Simulation summary

At the at 0 K, r2SCAN level, KZnAsO4 (Cc, monoclinic) shows a maximum clamped Pockels coefficient r^S of 2.22 pm/V, a maximum clamped electro-optic figure of merit n³r of 10.3 pm/V and a maximum clamped n³r/ε (ε along the applied field) of 1.61 pm/V.

At the r2SCAN+D4 level, mercury(I) bromide (I4/mmm, tetragonal) shows a magnetic moment of 0.00 μB per atom.